Relaxed structures from a DFT study of an adatom of K on free-standing monolayer GaSe

They can include metastable forms and reference structures, such as a clean host or a free molecule. Learned potentials proposed many of the starting structures, and made any amorphous part.

A slab (Ga72KSe72, net moment 1 μB), relaxed in r2SCAN+rVV10:
145
Lattice="22.5035 0 0 -11.2517 19.4886 0 0 0 21" pbc="T T F"
Se -0.002 2.186 6.898
Se 3.762 2.172 6.907
Se 7.507 2.167 6.933
Se 11.252 2.166 6.937
Se 14.997 2.168 6.937
Se 18.74 2.173 6.914
Se -1.88 5.428 6.925
Se 1.878 5.428 6.922
Se 5.63 5.418 6.933
Se 9.379 5.415 6.937
Se 13.126 5.415 6.94
Se 16.873 5.418 6.939
Se -3.752 8.665 6.94
Se -0.001 8.669 6.933
Se 3.751 8.666 6.935
Se 7.502 8.662 6.936
Se 11.253 8.66 6.94
Se 15.002 8.662 6.94
Se -5.624 11.907 6.94
Se -1.875 11.91 6.939
Se 1.873 11.911 6.937
Se 5.623 11.908 6.936
Se 9.376 11.904 6.937
Se 13.129 11.904 6.939
Se -7.49 15.147 6.925
Se 7.491 15.148 6.923
Se 11.252 15.143 6.914
Se -3.745 15.153 6.934
Se 0 15.156 6.937
Se 3.744 15.154 6.931
Se -9.359 18.394 6.898
Se -5.611 18.401 6.921
Se -1.871 18.404 6.936
Se 1.872 18.405 6.936
Se 5.612 18.402 6.923
Se 9.357 18.395 6.898
Ga -0.001 0 7.989
Ga 3.764 0.005 8.051
Ga 7.509 0.001 8.089
Ga 11.252 0.002 8.096
Ga 14.994 0.002 8.092
Ga 18.739 0.004 8.056
Ga 1.886 3.257 8.052
Ga 5.632 3.252 8.083
Ga 9.381 3.251 8.095
Ga 13.122 3.251 8.097
Ga 16.869 3.253 8.09
Ga 20.617 3.258 8.056
Ga -3.756 6.503 8.095
Ga 0 6.505 8.081
Ga 3.756 6.503 8.089
Ga 7.506 6.499 8.094
Ga 11.252 6.497 8.099
Ga 14.998 6.499 8.1
Ga -1.876 9.747 8.097
Ga 1.875 9.747 8.094
Ga 5.627 9.744 8.096
Ga 9.377 9.739 8.097
Ga 13.127 9.739 8.099
Ga 16.876 9.743 8.101
Ga -7.499 12.985 8.095
Ga -3.749 12.991 8.097
Ga 0 12.992 8.099
Ga 3.748 12.992 8.094
Ga 7.499 12.985 8.091
Ga 11.252 12.983 8.09
Ga -5.618 16.236 8.082
Ga -1.873 16.239 8.094
Ga 1.873 16.239 8.094
Ga 5.618 16.236 8.081
Ga 9.373 16.227 8.057
Ga 13.13 16.226 8.056
Ga 22.501 -0.001 10.41
Ga 3.795 0.021 10.485
Ga 7.516 0.003 10.522
Ga 11.252 0.001 10.529
Ga 14.988 0.003 10.525
Ga 18.709 0.022 10.491
Ga 1.915 3.276 10.486
Ga 5.648 3.261 10.519
Ga 9.384 3.252 10.527
Ga 13.12 3.252 10.53
Ga 16.855 3.26 10.525
Ga 20.586 3.277 10.49
Ga -0.001 6.504 10.514
Ga 3.761 6.508 10.522
Ga 7.508 6.501 10.527
Ga 11.252 6.497 10.532
Ga 14.996 6.5 10.533
Ga 18.743 6.507 10.528
Ga -5.627 9.743 10.534
Ga -1.877 9.747 10.53
Ga 1.877 9.747 10.527
Ga 5.627 9.744 10.529
Ga 9.376 9.736 10.53
Ga 13.127 9.736 10.532
Ga -3.749 12.99 10.53
Ga 0 12.993 10.531
Ga 3.749 12.99 10.527
Ga 7.496 12.979 10.525
Ga 11.251 12.967 10.526
Ga 15.007 12.979 10.528
Ga -5.62 16.237 10.514
Ga -1.872 16.241 10.527
Ga 1.873 16.241 10.527
Ga 5.619 16.237 10.514
Ga 9.373 16.191 10.491
Ga 13.13 16.189 10.489
Se 0 2.163 11.603
Se -9.379 18.407 11.602
Se 9.379 18.407 11.607
Se 3.753 2.167 11.67
Se 7.505 2.165 11.685
Se 11.251 2.164 11.693
Se 14.997 2.165 11.69
Se 18.749 2.167 11.676
Se -1.876 5.413 11.679
Se 1.877 5.413 11.674
Se 5.628 5.417 11.685
Se 9.377 5.414 11.691
Se 13.125 5.414 11.694
Se 16.876 5.417 11.691
Se -3.75 8.663 11.694
Se 0.001 8.659 11.686
Se 3.75 8.663 11.69
Se 7.5 8.661 11.692
Se 11.251 8.66 11.694
Se 15.003 8.662 11.697
Se -5.624 11.909 11.694
Se -1.875 11.91 11.692
Se 1.876 11.91 11.69
Se 5.624 11.909 11.691
Se 9.373 11.905 11.689
Se 13.129 11.906 11.691
Se -7.502 15.158 11.679
Se -3.753 15.16 11.686
Se 0 15.158 11.69
Se 3.753 15.159 11.685
Se 7.502 15.157 11.676
Se 11.251 15.154 11.676
Se -5.626 18.408 11.675
Se -1.874 18.405 11.69
Se 1.873 18.404 11.691
Se 5.625 18.407 11.676
K 0.014 0.006 14.102

A slab (Ga72KSe72, charge +1), relaxed in HSE06:
145
Lattice="22.6561 0 0 -11.328 19.6207 0 0 0 21" pbc="T T F"
Se 0.009 2.185 6.85
Se 3.784 2.181 6.872
Se 7.555 2.181 6.877
Se 11.327 2.181 6.877
Se 15.098 2.181 6.873
Se 18.871 2.185 6.851
Se -1.888 5.465 6.855
Se 1.893 5.456 6.872
Se 5.667 5.452 6.877
Se 9.441 5.451 6.878
Se 13.214 5.452 6.878
Se 16.988 5.455 6.873
Se -3.777 8.724 6.875
Se 0.002 8.725 6.874
Se 3.778 8.722 6.876
Se 7.553 8.72 6.877
Se 11.328 8.72 6.878
Se 15.103 8.722 6.877
Se -5.664 11.99 6.877
Se -1.888 11.992 6.876
Se 1.888 11.991 6.877
Se 5.664 11.988 6.877
Se 9.44 11.987 6.877
Se 13.217 11.988 6.877
Se -7.549 15.257 6.874
Se -3.775 15.26 6.876
Se -0.001 15.26 6.876
Se 3.774 15.257 6.874
Se 7.55 15.254 6.873
Se 11.331 15.254 6.872
Se -9.427 18.523 6.855
Se -5.659 18.53 6.874
Se -1.888 18.531 6.877
Se 1.884 18.53 6.875
Se 5.651 18.523 6.856
Se 9.44 18.52 6.851
Ga 3.784 -0.001 8.016
Ga 7.556 0.001 8.029
Ga 11.325 0.001 8.029
Ga 15.097 -0.001 8.018
Ga -1.888 3.28 7.969
Ga 1.897 3.275 8.006
Ga 5.673 3.274 8.028
Ga 9.44 3.273 8.031
Ga 13.208 3.274 8.028
Ga 16.984 3.275 8.007
Ga -3.779 6.547 8.017
Ga 0.003 6.547 8.017
Ga 3.784 6.546 8.027
Ga 7.556 6.542 8.031
Ga 11.325 6.542 8.031
Ga 15.097 6.545 8.028
Ga -5.667 9.813 8.029
Ga -1.888 9.814 8.027
Ga 1.891 9.813 8.029
Ga 5.667 9.809 8.03
Ga 9.44 9.807 8.031
Ga 13.214 9.809 8.031
Ga -7.551 13.077 8.029
Ga -3.775 13.081 8.029
Ga 0 13.081 8.029
Ga 3.776 13.077 8.029
Ga 7.552 13.071 8.028
Ga 11.329 13.071 8.028
Ga -9.435 16.345 8.017
Ga -5.66 16.349 8.027
Ga 1.885 16.349 8.027
Ga 5.66 16.344 8.018
Ga 9.44 16.34 8.007
Ga -1.888 16.35 8.029
Ga -11.319 19.616 7.969
Ga 7.544 19.616 7.97
Ga -1.888 3.304 10.419
Ga -11.298 19.603 10.419
Ga 7.523 19.604 10.419
Ga 3.792 0.002 10.473
Ga 7.557 0.002 10.485
Ga 11.324 0.002 10.485
Ga 15.09 0.002 10.474
Ga 1.943 3.302 10.464
Ga 5.681 3.278 10.484
Ga 9.441 3.274 10.487
Ga 13.2 3.277 10.485
Ga 16.939 3.301 10.466
Ga 7.557 6.543 10.487
Ga 11.324 6.543 10.487
Ga -3.785 6.552 10.474
Ga 0.009 6.552 10.473
Ga 3.791 6.551 10.484
Ga 15.09 6.551 10.485
Ga -5.667 9.813 10.485
Ga -1.888 9.815 10.482
Ga 1.892 9.813 10.485
Ga 5.668 9.809 10.487
Ga 9.44 9.805 10.487
Ga 13.213 9.808 10.487
Ga -7.551 13.076 10.485
Ga -3.775 13.081 10.485
Ga 0 13.081 10.485
Ga 3.776 13.076 10.485
Ga 7.55 13.062 10.484
Ga 11.33 13.062 10.484
Ga -9.434 16.336 10.473
Ga -5.66 16.348 10.482
Ga 1.885 16.349 10.483
Ga 5.658 16.337 10.474
Ga 9.441 16.288 10.465
Ga -1.888 16.35 10.485
Se -0.001 2.18 11.57
Se 3.783 2.18 11.637
Se 7.555 2.18 11.643
Se 11.326 2.18 11.644
Se 15.098 2.18 11.638
Se 18.883 2.179 11.572
Se -1.888 5.445 11.62
Se 1.892 5.456 11.637
Se 5.667 5.452 11.643
Se 9.44 5.451 11.644
Se 13.214 5.452 11.643
Se 16.99 5.456 11.638
Se -3.776 8.719 11.637
Se 0 8.719 11.637
Se 3.777 8.723 11.643
Se 7.553 8.72 11.644
Se 11.328 8.72 11.644
Se 15.103 8.723 11.644
Se -5.663 11.991 11.642
Se -1.888 11.99 11.64
Se 1.888 11.991 11.641
Se 5.663 11.988 11.643
Se 9.44 11.987 11.643
Se 13.218 11.988 11.643
Se -7.553 15.261 11.637
Se -3.776 15.261 11.64
Se 0.001 15.261 11.641
Se 3.778 15.261 11.638
Se 7.549 15.255 11.637
Se 11.332 15.255 11.637
Se -9.444 18.533 11.62
Se -5.665 18.531 11.637
Se -1.888 18.53 11.642
Se 1.89 18.531 11.638
Se 5.67 18.534 11.621
Se 9.441 18.533 11.571
K 20.783 1.093 14.15

A slab (Ga72KSe72, charge +1), relaxed in HSE06:
145
Lattice="22.6561 0 0 -11.328 19.6207 0 0 0 21" pbc="T T F"
Se 0 2.199 6.835
Se -9.424 18.521 6.836
Se 9.424 18.521 6.835
Se 3.784 2.185 6.855
Se 7.556 2.181 6.869
Se 11.328 2.181 6.87
Se 15.1 2.181 6.869
Se 18.872 2.185 6.856
Se -1.891 5.458 6.863
Se 1.891 5.458 6.862
Se 5.667 5.453 6.869
Se 9.441 5.451 6.87
Se 13.215 5.451 6.87
Se 16.989 5.453 6.869
Se -3.777 8.722 6.869
Se 0 8.723 6.868
Se 3.777 8.722 6.869
Se 7.553 8.72 6.87
Se 11.328 8.719 6.87
Se 15.104 8.72 6.87
Se -5.663 11.988 6.869
Se -1.888 11.99 6.87
Se 1.888 11.99 6.87
Se 5.663 11.989 6.869
Se 9.439 11.986 6.869
Se 13.217 11.986 6.868
Se -7.546 15.254 6.861
Se -3.773 15.259 6.868
Se 0 15.26 6.87
Se 3.774 15.259 6.868
Se 7.547 15.254 6.862
Se 11.328 15.251 6.855
Se -5.655 18.529 6.861
Se -1.886 18.531 6.869
Se 1.886 18.531 6.869
Se 5.656 18.529 6.862
Ga 0 0 7.92
Ga 3.786 0.002 7.99
Ga 7.56 0.002 8.018
Ga 11.328 0.002 8.023
Ga 15.097 0.002 8.019
Ga 18.871 0.002 7.991
Ga 1.895 3.277 7.99
Ga 5.673 3.275 8.015
Ga 9.444 3.273 8.023
Ga 13.212 3.273 8.023
Ga 16.983 3.275 8.016
Ga 20.762 3.277 7.991
Ga 0 6.546 8.014
Ga 3.782 6.546 8.019
Ga 7.557 6.542 8.023
Ga 11.328 6.54 8.024
Ga 15.099 6.542 8.023
Ga 18.874 6.546 8.019
Ga -1.889 9.812 8.022
Ga 1.889 9.812 8.022
Ga 5.666 9.809 8.023
Ga 9.441 9.805 8.023
Ga 13.215 9.805 8.022
Ga 16.99 9.809 8.023
Ga -3.775 13.078 8.022
Ga 0 13.08 8.023
Ga 3.775 13.079 8.022
Ga 7.55 13.073 8.019
Ga 11.328 13.07 8.015
Ga 15.106 13.072 8.018
Ga -5.659 16.348 8.013
Ga 5.659 16.348 8.014
Ga 9.438 16.341 7.99
Ga 13.219 16.341 7.989
Ga -1.886 16.35 8.022
Ga 1.886 16.35 8.022
Ga 0 0 10.362
Ga 3.818 0.022 10.446
Ga 18.839 0.021 10.447
Ga 1.927 3.295 10.447
Ga 20.73 3.295 10.448
Ga 9.438 16.304 10.447
Ga 13.219 16.303 10.446
Ga 7.565 0.004 10.475
Ga 11.328 0.003 10.479
Ga 15.092 0.004 10.475
Ga 5.688 3.284 10.473
Ga 9.447 3.275 10.479
Ga 13.209 3.275 10.479
Ga 16.968 3.284 10.474
Ga 0 6.547 10.469
Ga 3.786 6.549 10.475
Ga 7.56 6.544 10.479
Ga 11.328 6.54 10.48
Ga 15.097 6.543 10.479
Ga 18.87 6.549 10.475
Ga -1.889 9.812 10.478
Ga 1.889 9.812 10.478
Ga 5.666 9.809 10.479
Ga 9.441 9.802 10.479
Ga 13.216 9.802 10.479
Ga 16.99 9.809 10.479
Ga -3.775 13.078 10.477
Ga 0 13.08 10.478
Ga 3.775 13.078 10.478
Ga 7.55 13.068 10.475
Ga 11.328 13.052 10.473
Ga 15.107 13.067 10.475
Ga -5.657 16.347 10.468
Ga 5.658 16.347 10.469
Ga -1.886 16.35 10.477
Ga 1.886 16.351 10.478
Se 0 2.168 11.56
Se 3.781 2.183 11.622
Se 7.556 2.181 11.634
Se 11.328 2.18 11.636
Se 15.1 2.181 11.635
Se 18.875 2.183 11.622
Se -1.889 5.448 11.625
Se 1.889 5.448 11.625
Se 5.667 5.453 11.634
Se 9.441 5.451 11.637
Se 13.215 5.451 11.637
Se 16.989 5.453 11.635
Se -3.776 8.72 11.635
Se 0 8.717 11.631
Se 3.776 8.721 11.634
Se 7.552 8.72 11.636
Se 11.328 8.719 11.636
Se 15.104 8.72 11.636
Se -5.664 11.99 11.634
Se -1.888 11.99 11.634
Se 1.888 11.99 11.634
Se 5.664 11.99 11.634
Se 9.439 11.986 11.634
Se 13.217 11.986 11.634
Se -7.554 15.261 11.624
Se -3.779 15.262 11.631
Se 0 15.261 11.634
Se 3.779 15.262 11.631
Se 7.555 15.261 11.625
Se 11.328 15.254 11.621
Se -9.449 18.536 11.556
Se -5.665 18.532 11.625
Se -1.888 18.531 11.634
Se 1.888 18.531 11.635
Se 5.666 18.532 11.625
Se 9.451 18.536 11.559
K -11.314 19.611 14.165

A slab (Ga72KSe72, net moment 1 μB), relaxed in HSE06:
145
Lattice="22.6561 0 0 -11.328 19.6207 0 0 0 21" pbc="T T F"
Se 9.489 18.502 6.902
Se -0.003 2.194 7.008
Se 3.783 2.187 7.013
Se 7.561 2.181 7.033
Se 18.879 2.205 6.976
Se 9.445 5.447 7.038
Se -1.892 5.457 7.043
Se 1.888 5.456 7.023
Se 5.667 5.452 7.029
Se -3.776 8.715 7.04
Se -0.001 8.723 7.03
Se 3.775 8.721 7.03
Se 7.552 8.717 7.03
Se 11.332 8.712 7.034
Se 15.108 8.71 7.038
Se -5.656 11.982 7.029
Se -1.885 11.989 7.034
Se 1.885 11.991 7.03
Se 5.66 11.988 7.024
Se 9.438 11.981 7.014
Se 13.225 11.976 7.016
Se -7.53 15.248 6.996
Se 11.336 15.239 6.987
Se -3.765 15.258 7.029
Se 0.004 15.263 7.04
Se 3.769 15.261 7.043
Se 7.539 15.256 7.008
Se -9.418 18.534 6.986
Se -5.646 18.53 7.015
Se -1.877 18.533 7.038
Se 5.642 18.519 6.976
Se 11.338 2.179 7.052
Se 15.11 2.177 7.073
Se 13.222 5.443 7.052
Se 16.99 5.435 7.059
Se 1.901 18.54 7.059
Ga 3.788 0.001 8.145
Ga 11.333 13.07 8.146
Ga -9.429 16.345 8.106
Ga 9.445 16.364 8.109
Ga 7.577 19.606 8.087
Ga 11.319 19.61 8.109
Ga 7.564 0 8.181
Ga 15.163 0.005 8.233
Ga 17.018 3.217 8.233
Ga 1.886 3.271 8.162
Ga 5.67 3.271 8.176
Ga 9.45 3.268 8.193
Ga 13.225 3.265 8.216
Ga 20.748 3.26 8.171
Ga -0.002 6.543 8.182
Ga 3.775 6.54 8.179
Ga 7.556 6.538 8.184
Ga 11.335 6.533 8.194
Ga 15.115 6.529 8.203
Ga 18.867 6.533 8.199
Ga -1.889 9.808 8.187
Ga 1.885 9.812 8.183
Ga 5.664 9.811 8.179
Ga 9.442 9.805 8.177
Ga 13.223 9.8 8.181
Ga 16.994 9.802 8.188
Ga -7.546 13.074 8.163
Ga -3.771 13.078 8.181
Ga 0.001 13.083 8.187
Ga 3.773 13.081 8.183
Ga 7.55 13.082 8.163
Ga -5.655 16.349 8.163
Ga -1.88 16.353 8.188
Ga 1.887 16.366 8.199
Ga 5.663 16.373 8.171
Ga 0.015 19.617 8.203
Ga 18.292 0.34 10.413
Ga 3.817 0.027 10.601
Ga 7.56 0.002 10.637
Ga 1.885 3.27 10.617
Ga 5.671 3.275 10.633
Ga 9.445 3.27 10.65
Ga 20.74 3.269 10.634
Ga -0.004 6.547 10.636
Ga 3.773 6.54 10.635
Ga 7.554 6.539 10.64
Ga 11.331 6.536 10.65
Ga -1.89 9.811 10.643
Ga 1.884 9.813 10.639
Ga 5.663 9.813 10.636
Ga 9.439 9.802 10.634
Ga 13.218 9.803 10.638
Ga 16.992 9.807 10.646
Ga 11.325 13.032 10.602
Ga -7.55 13.073 10.621
Ga -3.775 13.08 10.637
Ga -0.001 13.082 10.644
Ga 3.769 13.08 10.637
Ga 7.55 13.084 10.618
Ga -9.419 16.338 10.557
Ga -5.656 16.353 10.62
Ga -1.885 16.353 10.645
Ga 5.651 16.376 10.635
Ga 9.404 16.426 10.561
Ga 11.243 19.615 10.561
Ga 15.123 0.006 10.682
Ga 13.216 3.27 10.672
Ga 16.997 3.251 10.682
Ga 15.108 6.544 10.659
Ga 18.864 6.541 10.656
Ga 1.88 16.364 10.656
Ga -0.001 19.616 10.659
Se -0.002 2.16 11.747
Se 7.569 15.273 11.748
Se 11.319 15.267 11.69
Se -9.45 18.536 11.688
Se 9.355 18.58 11.671
Se 3.774 2.182 11.78
Se 7.547 2.18 11.795
Se 11.318 2.179 11.814
Se 15.093 2.187 11.837
Se 1.886 5.443 11.784
Se -1.882 5.454 11.787
Se 5.662 5.451 11.791
Se 9.436 5.452 11.801
Se 13.212 5.46 11.814
Se 16.981 5.481 11.827
Se -3.775 8.729 11.803
Se 0.001 8.723 11.796
Se 3.776 8.721 11.789
Se 7.551 8.722 11.791
Se 11.326 8.725 11.795
Se 15.099 8.734 11.805
Se -5.669 11.997 11.789
Se -1.891 11.992 11.796
Se 1.887 11.988 11.797
Se 5.67 11.996 11.785
Se 9.438 11.992 11.781
Se 13.215 11.995 11.783
Se -7.561 15.266 11.763
Se -3.784 15.262 11.789
Se -0.007 15.255 11.803
Se 3.775 15.253 11.788
Se -5.669 18.53 11.782
Se -1.902 18.529 11.804
Se 1.856 18.525 11.827
Se 18.9 2.238 11.879
Se 5.624 18.485 11.879
K 11.17 17.534 14.098

A slab (Ga72KSe72, net moment 1 μB), relaxed in HSE06:
145
Lattice="22.6561 0 0 -11.328 19.6207 0 0 0 21" pbc="T T F"
Se 0 2.203 6.885
Se 3.787 2.187 6.901
Se 7.557 2.182 6.922
Se 11.328 2.18 6.924
Se 15.099 2.181 6.922
Se 18.869 2.186 6.902
Se -1.891 5.463 6.911
Se 1.892 5.463 6.911
Se 5.668 5.454 6.922
Se 9.442 5.451 6.923
Se 13.215 5.451 6.923
Se 16.988 5.454 6.922
Se -3.777 8.723 6.922
Se 0 8.726 6.92
Se 3.777 8.724 6.922
Se 7.552 8.72 6.924
Se 11.328 8.719 6.923
Se 15.104 8.72 6.923
Se -5.662 11.988 6.922
Se -1.887 11.991 6.922
Se 1.887 11.991 6.923
Se 5.662 11.988 6.923
Se 9.438 11.985 6.922
Se 13.217 11.985 6.921
Se 11.327 15.248 6.901
Se -7.542 15.251 6.909
Se -3.771 15.258 6.919
Se 0 15.26 6.922
Se 3.771 15.258 6.92
Se 7.543 15.251 6.911
Se -9.421 18.52 6.886
Se -5.651 18.527 6.91
Se -1.884 18.53 6.922
Se 1.885 18.53 6.923
Se 5.651 18.527 6.912
Se 9.421 18.519 6.885
Ga 0 0 7.964
Ga 3.79 0.004 8.036
Ga 18.868 0.004 8.038
Ga 1.898 3.279 8.037
Ga 20.758 3.28 8.038
Ga 9.437 16.338 8.038
Ga 13.219 16.337 8.036
Ga 7.56 0.002 8.071
Ga 11.328 0.002 8.077
Ga 15.096 0.002 8.072
Ga 5.673 3.275 8.067
Ga 9.444 3.273 8.076
Ga 13.212 3.273 8.076
Ga 16.983 3.275 8.068
Ga -3.781 6.546 8.071
Ga 0 6.548 8.063
Ga 3.782 6.547 8.071
Ga 7.557 6.542 8.076
Ga 11.328 6.54 8.076
Ga 15.099 6.542 8.075
Ga -5.666 9.809 8.076
Ga -1.889 9.813 8.074
Ga 1.888 9.813 8.074
Ga 5.666 9.81 8.077
Ga 9.441 9.805 8.076
Ga 13.215 9.805 8.075
Ga -7.549 13.073 8.07
Ga -3.774 13.079 8.074
Ga 0 13.081 8.076
Ga 3.774 13.079 8.074
Ga 7.549 13.073 8.071
Ga 11.328 13.07 8.067
Ga -5.657 16.347 8.062
Ga -1.885 16.35 8.074
Ga 1.886 16.35 8.074
Ga 5.657 16.347 8.063
Ga 0 0 10.407
Ga 3.821 0.023 10.495
Ga 7.566 0.003 10.529
Ga 11.328 0.002 10.535
Ga 15.091 0.003 10.531
Ga 18.838 0.022 10.498
Ga 1.93 3.297 10.496
Ga 5.687 3.284 10.528
Ga 9.447 3.274 10.534
Ga 13.209 3.274 10.534
Ga 16.969 3.283 10.529
Ga 20.727 3.297 10.497
Ga 0 6.547 10.521
Ga 7.559 6.544 10.534
Ga 11.328 6.54 10.535
Ga 15.097 6.544 10.534
Ga 3.785 6.551 10.53
Ga 18.871 6.55 10.53
Ga -5.666 9.809 10.534
Ga -1.889 9.813 10.532
Ga 1.889 9.813 10.532
Ga 5.666 9.81 10.535
Ga 9.44 9.802 10.534
Ga 13.216 9.802 10.534
Ga -3.775 13.078 10.532
Ga 0 13.081 10.534
Ga 3.775 13.078 10.533
Ga 7.548 13.068 10.53
Ga 11.328 13.054 10.528
Ga 15.108 13.067 10.529
Ga -5.658 16.347 10.52
Ga 5.658 16.347 10.521
Ga 9.438 16.302 10.497
Ga 13.219 16.3 10.495
Ga -1.885 16.351 10.532
Ga 1.886 16.351 10.533
Se 0.001 2.172 11.603
Se -9.446 18.534 11.599
Se 9.449 18.535 11.606
Se 3.781 2.183 11.674
Se 7.557 2.18 11.687
Se 11.328 2.18 11.691
Se 15.099 2.18 11.688
Se 18.875 2.183 11.675
Se -1.889 5.449 11.677
Se 1.889 5.449 11.676
Se 5.667 5.454 11.687
Se 9.441 5.451 11.691
Se 13.215 5.451 11.69
Se 16.99 5.454 11.687
Se -3.776 8.722 11.689
Se 0 8.717 11.684
Se 3.776 8.722 11.69
Se 7.552 8.721 11.691
Se 11.328 8.719 11.69
Se 15.104 8.721 11.691
Se -5.663 11.99 11.689
Se -1.888 11.991 11.688
Se 1.888 11.991 11.688
Se 5.663 11.99 11.69
Se 9.438 11.986 11.687
Se 13.218 11.986 11.686
Se -7.553 15.26 11.676
Se -3.779 15.262 11.683
Se 0 15.26 11.688
Se 3.779 15.262 11.685
Se 7.554 15.261 11.677
Se 11.329 15.255 11.674
Se -5.664 18.532 11.676
Se -1.887 18.53 11.689
Se 1.887 18.53 11.69
Se 5.665 18.532 11.678
K -11.306 19.618 14.115

A slab (Ga72KSe72, charge -1), relaxed in r2SCAN+rVV10:
145
Lattice="22.5035 0 0 -11.2517 19.4886 0 0 0 21" pbc="T T F"
Se 18.749 2.283 6.836
Se 5.543 18.351 6.807
Se 14.992 2.17 6.945
Se 16.859 5.473 6.941
Se 7.468 2.15 7.027
Se 11.228 2.158 6.974
Se -1.874 5.429 7.007
Se 5.597 5.387 7.03
Se 9.35 5.402 6.994
Se 13.108 5.42 6.954
Se 3.738 8.632 7.029
Se 7.484 8.643 7.012
Se -3.745 8.69 6.984
Se 0.008 8.66 7.015
Se 11.237 8.662 6.988
Se 14.992 8.694 6.959
Se -5.624 11.93 7.003
Se -1.862 11.917 7.005
Se 1.889 11.905 7.017
Se 5.631 11.898 7.02
Se 9.363 11.899 6.993
Se 13.127 11.932 6.981
Se 3.765 15.141 6.999
Se -7.5 15.166 7.012
Se -3.748 15.164 7.025
Se 0.008 15.154 6.998
Se -5.638 18.394 7.028
Se -1.879 18.402 7.005
Se 1.861 18.402 6.976
Se 9.298 18.411 7.022
Se -0.057 2.083 7.136
Se 3.711 2.139 7.053
Se 1.848 5.364 7.056
Se 7.56 15.17 7.12
Se 11.195 15.204 7.163
Se -9.437 18.428 7.16
Ga 18.569 0.1 8.015
Ga 13.121 3.245 8.107
Ga 16.888 3.279 8.065
Ga -3.76 6.514 8.13
Ga 11.238 6.486 8.132
Ga 14.983 6.52 8.106
Ga -5.631 9.755 8.136
Ga 13.119 9.761 8.129
Ga 1.893 16.243 8.144
Ga 5.631 16.282 8.139
Ga 0.008 19.485 8.147
Ga 3.788 19.468 8.087
Ga 1.817 3.186 8.23
Ga 5.583 3.22 8.197
Ga 9.361 3.233 8.153
Ga 20.572 3.249 8.186
Ga -0.015 6.493 8.186
Ga 3.72 6.461 8.194
Ga 7.478 6.475 8.168
Ga -1.869 9.75 8.16
Ga 1.876 9.742 8.179
Ga 5.613 9.73 8.175
Ga 9.363 9.741 8.155
Ga -7.507 13.007 8.163
Ga -3.74 12.995 8.165
Ga 0.014 12.997 8.166
Ga 3.764 12.995 8.176
Ga 7.507 12.978 8.193
Ga 11.238 12.975 8.16
Ga -9.358 16.238 8.223
Ga -5.633 16.239 8.192
Ga -1.86 16.241 8.166
Ga -7.503 19.472 8.242
Ga -3.757 19.468 8.178
Ga 9.341 16.38 8.366
Ga 11.119 19.405 8.428
Ga 18.939 0.274 10.398
Ga 13.126 3.238 10.535
Ga 16.854 3.313 10.5
Ga 14.981 6.52 10.535
Ga 3.917 19.477 10.524
Ga 11.324 -0.001 10.576
Ga 5.581 3.215 10.629
Ga 9.37 3.23 10.584
Ga 20.551 3.329 10.633
Ga 3.71 6.448 10.626
Ga -3.774 6.536 10.562
Ga -0.011 6.504 10.616
Ga 7.48 6.468 10.599
Ga 11.243 6.475 10.563
Ga 5.611 9.72 10.607
Ga 9.366 9.72 10.588
Ga 13.136 9.722 10.561
Ga -5.628 9.751 10.567
Ga -1.864 9.753 10.592
Ga 1.884 9.753 10.61
Ga 11.286 12.867 10.573
Ga -7.486 12.983 10.599
Ga -3.724 12.99 10.594
Ga 0.029 13.004 10.597
Ga 3.786 13.017 10.607
Ga 7.513 12.96 10.617
Ga -5.594 16.237 10.632
Ga -1.831 16.243 10.597
Ga -9.307 16.285 10.632
Ga 1.925 16.256 10.575
Ga 5.702 16.313 10.576
Ga -3.702 19.466 10.609
Ga 21.409 0.066 10.694
Ga 1.779 3.134 10.657
Ga -7.458 19.431 10.667
Ga 9.424 16.332 10.851
Se 11.266 2.167 11.728
Se 15.013 2.173 11.657
Se 9.375 5.398 11.74
Se 13.127 5.404 11.703
Se 16.835 5.468 11.695
Se 11.257 8.637 11.722
Se -3.759 8.692 11.735
Se 15 8.661 11.724
Se -5.605 11.902 11.743
Se 11.336 15.008 11.697
Se 0.049 15.17 11.749
Se 3.806 15.201 11.733
Se -9.328 18.417 11.713
Se 1.983 18.429 11.7
Se 5.857 18.494 11.66
Se -0.162 2.143 11.793
Se 3.725 2.133 11.808
Se 7.503 2.152 11.756
Se 18.637 2.313 11.76
Se 1.83 5.362 11.775
Se 5.612 5.392 11.774
Se -1.918 5.505 11.771
Se 3.737 8.633 11.768
Se 7.495 8.635 11.754
Se 0.007 8.681 11.766
Se 13.165 11.849 11.76
Se -1.849 11.917 11.754
Se 1.902 11.928 11.76
Se 5.627 11.879 11.772
Se 9.39 11.863 11.774
Se -7.454 15.119 11.796
Se -3.702 15.148 11.759
Se 7.483 15.102 11.772
Se -5.532 18.385 11.805
Se -1.797 18.407 11.752
Se 9.721 18.01 12.524
K 12.232 16.813 14.193
